First-principles data

Calculations on the (201) surface of monoclinic Cu2SiS3 (Cc) (ending in S over Si (out of SiS), S (out of CuS) and Cu, from the bulk band edges) with DFT-HSE06 yield a CBM depth below vacuum of 4.04 eV.